KLi₂AsS₄ (I-42m); r2SCAN meta-GGA; calculated minimum direct band gap 2.19 eV